Relaxed structures from a DFT study of C on O's site next to Sc on Hf's site in HfO2 (P21/c); at a 3-fold site of O

They can include metastable forms, forms that only their symmetry keeps from distorting, and reference structures, such as a clean host or a free molecule. Many lattices were held, and may come from another functional. Learned potentials proposed many of the starting structures, and made any amorphous part.

A supercell with the defect (1 C, 31 Hf, 63 O and 1 Sc atoms, net moment 1 μB), relaxed in r2SCAN:
96
Lattice="1.7293 0 -10.4475 9.3624 0 5.2101 -5.1136 -10.3633 0.0068" pbc="T T T"
Hf 0.415 -2.362 -9.363
C -1.663 -7.942 -9.085
Hf -2.49 -10.033 -8.85
O -1.188 -6.677 -8.722
O 4.393 -0.733 -8.712
O 1.103 -9.047 -7.917
O 1.01 -3.85 -7.943
O 1.441 -6.464 -7.752
O 1.559 -1.317 -7.737
O 3.319 -4.331 -7.02
O -1.805 -9.598 -6.893
Hf 5.053 -5.382 -6.782
Hf 5.11 -0.198 -6.756
Hf 0.016 -5.389 -6.667
Hf 2.188 -7.995 -6.323
Hf 2.194 -2.785 -6.319
Hf 7.307 -2.823 -6.323
O 3.898 -6.916 -6.063
O 3.943 -1.76 -6.078
O -1.195 -6.904 -6.026
O 0.616 -9.1 -5.327
O 5.807 -9.088 -5.34
O 0.628 -3.944 -5.325
O 5.71 -3.892 -5.342
O 6.156 -6.361 -5.189
O 1.12 -6.438 -5.11
O 1.109 -1.255 -5.106
O 6.233 -1.248 -5.123
O 8.09 -3.581 -4.454
O 2.949 -8.651 -4.43
O -2.212 -8.594 -4.376
O 2.916 -3.422 -4.406
Hf 4.644 -2.348 -4.154
Hf -0.467 -7.56 -4.128
Hf 4.693 -7.568 -4.147
Hf -0.456 -2.373 -4.128
Hf -3.364 -10.127 -3.683
Hf 1.764 -10.144 -3.697
Hf 1.772 -4.964 -3.685
Hf 6.775 -4.953 -3.736
O -1.623 -6.031 -3.43
O 3.482 -6.04 -3.445
O 8.568 -0.907 -3.417
O 3.486 -0.823 -3.44
O 5.196 -9.054 -2.687
O 0.184 -9.031 -2.721
O 0.191 -3.834 -2.719
O 5.296 -3.842 -2.742
O 0.683 -6.523 -2.52
O 5.729 -6.488 -2.499
O 0.692 -1.325 -2.495
O 5.788 -1.349 -2.513
O 7.649 -4.382 -1.9
O 2.481 -9.527 -1.792
O 2.48 -4.323 -1.785
O -2.631 -9.5 -1.716
Hf -0.877 -5.403 -1.529
Hf 4.2 -5.407 -1.518
Hf 4.232 -0.223 -1.526
Hf 9.334 -0.218 -1.528
Hf 1.324 -7.993 -1.094
Hf 6.44 -7.978 -1.126
Hf 1.317 -2.788 -1.075
Hf 6.454 -2.828 -1.11
O -2.043 -6.901 -0.828
O 3.059 -6.935 -0.828
O 8.173 -1.763 -0.828
O 3.065 -1.746 -0.829
O -0.214 -9.147 -0.118
O 4.868 -9.108 -0.104
O -0.247 -3.916 -0.107
O 4.871 -3.923 -0.122
O 0.312 -6.409 0.067
O 5.359 -6.438 0.096
O 5.383 -1.281 0.096
O 0.239 -1.225 0.121
O 2.065 -8.636 0.817
O 7.207 -3.49 0.756
O 2.045 -3.412 0.842
Sc -1.16 -7.621 1.024
Hf 3.792 -7.564 1.075
Hf 3.785 -2.352 1.08
Hf 0.904 -10.159 1.535
Hf 0.87 -4.963 1.508
Hf 6.006 -4.962 1.505
O 2.605 -6.034 1.777
O 7.739 -0.884 1.805
O 4.435 -9.02 2.498
O 4.427 -3.846 2.488
O 4.924 -6.506 2.696
O 4.93 -1.355 2.709
O 1.664 -9.502 3.431
O 6.758 -4.301 3.38
Hf 8.497 -0.212 3.706
Hf 5.597 -7.913 4.103
O 7.287 -1.721 4.419

A supercell with the defect (1 C, 31 Hf, 63 O and 1 Sc atoms, net moment 1 μB), relaxed in HSE06:
96
Lattice="1.7293 0 -10.4475 9.3624 0 5.2101 -5.1136 -10.3633 0.0068" pbc="T T T"
Hf 0.41 -2.361 -9.361
C -1.68 -7.948 -9.105
Hf -2.49 -10.026 -8.849
O -1.202 -6.706 -8.728
O 4.383 -0.748 -8.696
O 1.114 -9.049 -7.924
O 1.021 -3.85 -7.948
O 1.423 -6.461 -7.746
O 1.548 -1.315 -7.725
O 3.33 -4.313 -7.036
O -1.792 -9.575 -6.913
Hf 5.048 -5.383 -6.782
Hf 5.108 -0.197 -6.758
Hf 0.019 -5.383 -6.656
Hf 2.195 -7.997 -6.321
Hf 2.201 -2.782 -6.317
Hf 7.312 -2.823 -6.324
O 3.933 -1.741 -6.06
O -1.202 -6.887 -6.011
O 3.887 -6.9 -6.045
O 5.812 -9.09 -5.35
O 0.628 -9.096 -5.334
O 0.641 -3.94 -5.33
O 5.721 -3.888 -5.348
O 6.143 -6.357 -5.185
O 1.112 -6.436 -5.1
O 1.099 -1.256 -5.096
O 6.223 -1.245 -5.116
O 8.096 -3.592 -4.468
O 2.961 -8.666 -4.446
O -2.202 -8.608 -4.39
O 2.928 -3.436 -4.42
Hf 4.643 -2.345 -4.154
Hf -0.469 -7.558 -4.127
Hf 4.696 -7.57 -4.146
Hf -0.46 -2.372 -4.125
Hf -3.36 -10.126 -3.681
Hf 1.77 -10.142 -3.697
Hf 1.781 -4.963 -3.681
Hf 6.778 -4.952 -3.739
O 3.476 -6.056 -3.428
O -1.632 -6.046 -3.414
O 8.559 -0.921 -3.4
O 3.478 -0.837 -3.423
O 5.311 -3.844 -2.751
O 5.202 -9.059 -2.688
O 0.194 -9.032 -2.728
O 0.203 -3.835 -2.725
O 0.674 -6.52 -2.512
O 5.725 -6.49 -2.494
O 0.682 -1.324 -2.486
O 5.779 -1.348 -2.505
O 7.661 -4.377 -1.917
O 2.49 -9.513 -1.806
O 2.493 -4.309 -1.799
O -2.622 -9.486 -1.729
Hf -0.882 -5.404 -1.529
Hf 4.198 -5.41 -1.518
Hf 4.23 -0.224 -1.526
Hf 9.331 -0.217 -1.527
Hf 1.328 -7.993 -1.092
Hf 6.445 -7.977 -1.12
Hf 1.321 -2.79 -1.073
Hf 6.46 -2.831 -1.111
O -2.053 -6.887 -0.816
O 3.049 -6.92 -0.811
O 3.056 -1.731 -0.812
O 8.163 -1.75 -0.81
O -0.207 -9.146 -0.123
O 4.88 -9.106 -0.108
O -0.237 -3.916 -0.112
O 4.885 -3.924 -0.131
O 0.301 -6.414 0.076
O 5.349 -6.439 0.104
O 5.374 -1.284 0.103
O 0.226 -1.229 0.128
O 7.219 -3.509 0.738
O 2.075 -8.653 0.799
O 2.055 -3.429 0.825
Sc -1.168 -7.624 1.021
Hf 3.787 -7.564 1.076
Hf 3.78 -2.349 1.08
Hf 0.909 -10.159 1.535
Hf 0.871 -4.963 1.509
Hf 6.011 -4.962 1.505
O 2.592 -6.052 1.795
O 7.728 -0.901 1.823
O 4.444 -9.022 2.49
O 4.438 -3.848 2.48
O 4.913 -6.505 2.703
O 4.92 -1.355 2.716
O 1.673 -9.488 3.414
O 6.768 -4.285 3.363
Hf 8.492 -0.215 3.707
Hf 5.6 -7.912 4.102
O 7.275 -1.707 4.437

A supercell with the defect (1 C, 31 Hf, 63 O and 1 Sc atoms, net moment 1 μB), relaxed in PBEsol:
96
Lattice="1.7293 0 -10.4475 9.3624 0 5.2101 -5.1136 -10.3633 0.0068" pbc="T T T"
Hf 0.42 -2.355 -9.36
C -1.689 -7.939 -9.093
Hf -2.486 -10.02 -8.857
O -1.206 -6.701 -8.731
O 4.392 -0.741 -8.707
O 1.104 -9.044 -7.918
O 1.01 -3.847 -7.937
O 1.429 -6.465 -7.754
O 1.562 -1.315 -7.738
O 3.322 -4.327 -7.023
O -1.792 -9.583 -6.908
Hf 5.054 -5.385 -6.782
Hf 5.117 -0.201 -6.758
Hf 0.023 -5.385 -6.656
Hf 2.192 -7.998 -6.32
Hf 2.194 -2.785 -6.318
Hf 7.306 -2.828 -6.323
O 3.898 -6.913 -6.058
O 3.938 -1.75 -6.072
O -1.195 -6.897 -6.026
O 0.621 -9.098 -5.326
O 5.798 -9.092 -5.348
O 0.633 -3.941 -5.317
O 5.708 -3.889 -5.341
O 6.16 -6.354 -5.194
O 1.123 -6.435 -5.105
O 1.11 -1.253 -5.106
O 6.234 -1.244 -5.125
O 8.092 -3.579 -4.453
O 2.958 -8.651 -4.431
O -2.205 -8.598 -4.385
O 2.921 -3.422 -4.407
Hf 4.647 -2.339 -4.152
Hf -0.463 -7.554 -4.128
Hf 4.712 -7.567 -4.145
Hf -0.452 -2.369 -4.125
Hf -3.365 -10.121 -3.684
Hf 1.766 -10.136 -3.698
Hf 1.777 -4.959 -3.68
Hf 6.769 -4.941 -3.737
O -1.628 -6.037 -3.423
O 3.487 -6.043 -3.44
O 8.567 -0.907 -3.414
O 3.484 -0.823 -3.435
O 5.195 -9.056 -2.682
O 0.185 -9.03 -2.719
O 0.192 -3.835 -2.713
O 5.296 -3.838 -2.74
O 0.682 -6.523 -2.517
O 5.738 -6.486 -2.5
O 0.692 -1.327 -2.498
O 5.789 -1.349 -2.514
O 7.654 -4.382 -1.903
O 2.484 -9.527 -1.792
O 2.486 -4.322 -1.786
O -2.629 -9.498 -1.724
Hf -0.878 -5.413 -1.524
Hf 4.203 -5.413 -1.516
Hf 4.234 -0.229 -1.525
Hf 9.339 -0.223 -1.527
Hf 1.321 -7.999 -1.093
Hf 6.439 -7.981 -1.125
Hf 1.313 -2.795 -1.074
Hf 6.455 -2.833 -1.11
O -2.05 -6.907 -0.816
O 3.054 -6.933 -0.824
O 8.172 -1.764 -0.824
O 3.06 -1.745 -0.826
O -0.218 -9.148 -0.114
O 4.871 -9.107 -0.103
O -0.249 -3.92 -0.102
O 4.875 -3.925 -0.121
O 0.305 -6.415 0.072
O 5.359 -6.438 0.095
O 5.383 -1.282 0.093
O 0.24 -1.225 0.118
O 2.067 -8.639 0.813
O 7.212 -3.494 0.756
O 2.048 -3.418 0.838
Sc -1.161 -7.625 1.027
Hf 3.792 -7.56 1.075
Hf 3.785 -2.348 1.08
Hf 0.901 -10.156 1.533
Hf 0.865 -4.959 1.51
Hf 6.004 -4.958 1.505
O 2.598 -6.038 1.78
O 7.735 -0.886 1.807
O 4.433 -9.021 2.497
O 4.429 -3.845 2.49
O 4.92 -6.508 2.694
O 4.932 -1.356 2.708
O 1.664 -9.502 3.427
O 6.759 -4.304 3.382
Hf 8.497 -0.22 3.704
Hf 5.59 -7.921 4.101
O 7.284 -1.721 4.422

A supercell with the defect (1 C, 31 Hf, 63 O and 1 Sc atoms, net moment 1 μB), relaxed in RPBE:
96
Lattice="1.7293 0 -10.4475 9.3624 0 5.2101 -5.1136 -10.3633 0.0068" pbc="T T T"
Hf 0.425 -2.359 -9.364
C -1.664 -7.934 -9.07
Hf -2.475 -10.02 -8.858
O 4.42 -0.695 -8.75
O -1.18 -6.668 -8.731
O 1.087 -9.039 -7.913
O 0.991 -3.849 -7.936
O 1.447 -6.47 -7.766
O 1.579 -1.319 -7.752
O 3.292 -4.371 -6.984
O -1.82 -9.624 -6.868
Hf 5.056 -5.381 -6.783
Hf 5.116 -0.197 -6.759
Hf 0.017 -5.391 -6.669
Hf 2.185 -7.991 -6.325
Hf 2.191 -2.784 -6.322
Hf 7.305 -2.825 -6.321
O 3.923 -6.951 -6.1
O 3.965 -1.792 -6.115
O -1.18 -6.928 -6.048
O 0.602 -9.104 -5.319
O 5.792 -9.088 -5.333
O 0.614 -3.946 -5.315
O 5.694 -3.895 -5.333
O 6.174 -6.357 -5.197
O 1.137 -6.435 -5.118
O 1.126 -1.25 -5.118
O 6.25 -1.246 -5.132
O 2.93 -8.617 -4.398
O 8.085 -3.569 -4.429
O 2.893 -3.386 -4.374
O -2.232 -8.564 -4.347
Hf 4.644 -2.344 -4.155
Hf -0.465 -7.56 -4.127
Hf 4.699 -7.567 -4.147
Hf -0.451 -2.372 -4.129
Hf -3.367 -10.126 -3.684
Hf 1.76 -10.141 -3.697
Hf 1.768 -4.962 -3.684
Hf 6.766 -4.945 -3.73
O -1.603 -6.001 -3.458
O 3.504 -6.004 -3.479
O 3.506 -0.789 -3.472
O 8.583 -0.883 -3.448
O 0.169 -9.028 -2.711
O 5.185 -9.048 -2.682
O 0.174 -3.829 -2.708
O 5.277 -3.835 -2.731
O 0.698 -6.527 -2.527
O 5.739 -6.485 -2.503
O 5.802 -1.351 -2.523
O 0.708 -1.33 -2.506
O 7.632 -4.398 -1.874
O 2.462 -9.56 -1.759
O 2.454 -4.356 -1.751
O -2.652 -9.533 -1.683
Hf -0.874 -5.406 -1.528
Hf 4.199 -5.405 -1.515
Hf 4.234 -0.225 -1.525
Hf 9.34 -0.221 -1.53
Hf 1.321 -7.995 -1.092
Hf 6.438 -7.978 -1.13
Hf 1.311 -2.786 -1.073
Hf 6.451 -2.826 -1.108
O 3.078 -6.968 -0.86
O 3.086 -1.783 -0.862
O 8.195 -1.794 -0.859
O -2.025 -6.935 -0.847
O -0.229 -9.152 -0.109
O 4.854 -9.112 -0.097
O -0.261 -3.923 -0.098
O 4.854 -3.926 -0.11
O 0.318 -6.411 0.064
O 5.373 -6.433 0.087
O 5.397 -1.277 0.087
O 0.257 -1.216 0.111
O 7.186 -3.458 0.789
O 2.042 -8.601 0.852
O 2.018 -3.374 0.882
Sc -1.161 -7.631 1.021
Hf 3.796 -7.563 1.074
Hf 3.785 -2.353 1.08
Hf 0.899 -10.159 1.535
Hf 0.865 -4.966 1.51
Hf 6.002 -4.963 1.507
O 2.629 -5.997 1.741
O 7.761 -0.848 1.771
O 4.421 -9.016 2.508
O 4.414 -3.84 2.499
O 4.937 -6.511 2.688
O 4.945 -1.359 2.7
O 6.738 -4.335 3.411
O 1.638 -9.537 3.465
Hf 8.5 -0.211 3.703
Hf 5.595 -7.919 4.109
O 7.309 -1.752 4.387
